| Crystal | Symmetry | Case | Functional | Remark | Result |
|---|---|---|---|---|---|
| isolated Hf adatom at the A-type step (square microfacet) of Ni(111) | - | - | RPBE | the same calculation in r2SCAN+rVV10 missed its lab check on metal adatoms | E_ads(step foot) relative to the gas-phase atom (negative = exothermic) -6.884 eV |
| bixbyite In2O3 | Ia-3 | nearest-neighbor N(O)–Zn(In) pair, charge +2, spin 1, on the In site with 6 O at a mean 2.19 Å, about C1 symmetry, nucleus: In with 5 O at 2.10 to 2.17 Å, 2.64 Å from the atom with the most spin | DD-PBE0 on HSE06 geometries | - | CQ(¹¹⁵In) 221 MHz; local spin population from Voronoi analysis 0.017 electrons |
| clean Cu(100) | - | C atom (bonded to 3 H and C) of intact adsorbed EtSH, coverage 0.99 per nm² | RPBE ΔSCF on r²SCAN+rVV10 geometries | its lab check passed, but had no case like this; the hole is probably overscreened in this small cell | binding energy of the C 1s photoemission line (zero at the Fermi level, calibrated using one measured line) 285.59 eV |
| amorphous Al2O3 on amorphous InGaZn4O7 | - | O atom (bonded to 3 In at 2.06 to 2.33 Å; 2.1 Å from the defect's centre; 2.5 Å into the amorphous InGaZn4O7 from the interface) at an O vacancy (charge +2; 1.4 Å into the amorphous InGaZn4O7 from the interface) in a stack | HSE06 ΔSCF | atoms' shifts narrowly missed their lab check; one small model of the interface | ΔEB(O 1s) referenced to the average line position inside the a-InGaZn4O7 layer without the defect 0.32 eV |
| w-ZnO:Cd with Cd at 8.33% of cation sites | - | (0001) film at +2% biaxial strain, one quasi-random Zn44Cd4O48 cell, single domain | r²SCAN+rVV10 | not checked against measurements | piezoelectric tensor component e33 1.69 C m⁻²; piezoelectric tensor component e31 -0.52 C m⁻²; piezoelectric tensor component e15 -0.45 C m⁻²; effective piezoelectric stress coefficient e31,f of a clamped film -1.62 C m⁻² |
| N2H4* dissociation to 2 NH2* on Mo(110) with 2.3 ethylcyclopentadienyl (EtCp) per nm² | - | 1.75 nm² cell | RPBE//rev-vdW-DF2 | not checked against measurements | surface reaction energy ΔE, each adsorbate in its own cell -2.07 eV |
| bare β-Si3N4 (0001) surface | - | C atom (in C2H6N; bonded to 3 H and N; 2.3 Å above the adsorbate-free surface's top heavy atom) of reacted Ti(NMe2)4 (split into C6H18N3Ti (on N and Si) and C2H6N (on Si)), coverage 0.67 per nm² | r²SCAN ΔSCF on r²SCAN+rVV10 geometries | not checked against measurements; the surface is metastable, as it has a lower form; other products may be lower | C 1s core-level shift vs. C bonded to 3 H and N in gas-phase Ti(NMe2)4, averaged over 8 such atoms 0.17 eV; initial-state part of the C 1s shift (relative to C bonded to 3 H and N in gaseous Ti(NMe2)4, a mean over 8 such atoms) 1.27 eV; final-state (screening) part of the C 1s shift (relative to C bonded to 3 H and N in gaseous Ti(NMe2)4, a mean over 8 such atoms) -1.10 eV |
| MoN (molybdenum nitride) | Pnma | point defect Ge(Mo), rich limits set by the pure elements or spontaneous vacancies, ignoring other compounds | RPBE on r²SCAN geometries | not checked against measurements; the perfect host can distort, which makes this less sure | heat of solution of bulk germanium at the Mo-rich limit 3.33 eV; heat of solution of bulk germanium at the N-rich limit 2.89 eV |
| W(001)/o-Hf0.5Zr0.5O2/W(001) heterostructure with excess O at an areal density of 6.0 nm⁻² | - | O atom (bonded to 2 W at 2.03 to 2.45 Å and 2 Hf at 2.12 to 2.35 Å; 2.4 Å from the defect's centre; 1.7 Å into the orthorhombic Hf0.5Zr0.5O2 from the electrode's outer plane that the polarization points away from) at interstitial H (0.9 Å outside the electrode's outer plane that the polarization points away from) in a stack | DFT (r2SCAN) | one small model of the interface; the stack has a lower, rebuilt form | ground-state net Bader charge on the oxygen atom -1.27 e; number of electrons gained by the core-ionized atom in bands within ~1 eV of EF -0.02 |
| a shorted capacitor of wurtzite Al0.86B0.14N (0001) between V-ended VN(111) electrodes | - | 8 cation planes thick, ordered alloy with zigzag chains of the rarer cation, rock-salt VN strained to fit the film, single domain | LDA on r²SCAN+rVV10 geometries | not checked against measurements; an interface reacted; sensitive to spin | electric field across the film thickness (negative when opposing the polarisation) 1.0 MV/cm |
| reaction cyclo[CH(SiCl3)CHCHCHCH]* → cyclo[CH(SiCl2)CHCHCHCH]* + Cl* on Si-terminated ZrSi2(021) (axes c < a < b) | - | - | RPBE//rev-vdW-DF2 | not checked against measurements | surface reaction energy ΔE, each adsorbate in its own cell -0.42 eV |
| the gas-phase ligand exchange MoH(O)2I + SiH4 → MoH2(O)2 + SiH3I | - | - | transition-state theory with Eckart tunneling on ωB97M-V//ωB97X-D3(BJ) | not checked against measurements | log10 of the ratio of reaction rate to collision rate at 100 °C in the high-pressure limit -16.0; log10 of the ratio of reaction rate to collision rate at 200 °C in the high-pressure limit -13.5; log10 of the ratio of reaction rate to collision rate at 300 °C in the high-pressure limit -11.9; log10 of the ratio of reaction rate to collision rate at 400 °C in the high-pressure limit -10.7 |
| low-density amorphous InGaZnO4 (5.24 g/cm³) | - | O atom (neighbours In at 1.97 Å (which has 4 O), Zn at 2.01 Å (4 O), In at 2.07 Å (5 O)), defect-free, quenched sample 7, 1 eV broadening, energy scale calibrated to ZnO's measured peak | r²SCAN with half a core hole | such values missed their lab check; a learned potential made the glass | X-ray absorption onset E_onset at the O K edge (0.25 Mb criterion) 530.72 eV; O K-edge XAS centroid (528–548 eV) 538.78 eV; energy position of peak 1 of 3 in the O K-edge X-ray absorption near-edge structure 532.4 eV; O K-edge XAS peak position (peak 2 of 3) 538.5 eV; O K-edge absorption peak energy (3rd of 3 peaks) 546.8 eV |
| indium zinc oxide (amorphous, 2 In per 1 Zn) | - | O atom (bonded to 2 In and 1 Zn at 1.99 to 2.18 Å), defect-free, quenched sample 8 | DFT (r2SCAN) | such values missed their lab check; a learned potential made the glass | ¹⁷O C_Q 3.06 MHz; EFG asymmetry parameter η 0.84 |
| A-La2O3 | - | nearest-neighbor Al(La)–V(La) pair, charge -3, C1 but nearly Cs symmetry, local vibrational mode: the 3rd highest of 4 | DFT (r2SCAN) | its lab check passed, but had no case like this | ¹⁶O → ¹⁸O isotope shift of the harmonic frequency for an O atom 1.81 Å from the defect Al atom -11.3 cm-1 |
| Si2N2O | Cmc21 | Ni on Si's site, charge 0, spin 2, about C1 symmetry, nucleus: Ni with 1 O at 1.77 Å and 3 N at 1.84 to 1.90 Å, part of the defect and with the most spin | r²SCAN on HSE06 geometries | transition-metal guests' couplings missed their lab check; the orbital term is left out, and may be large | b(⁶¹Ni) (A∥ = a_iso + 2b) 7.62 MHz |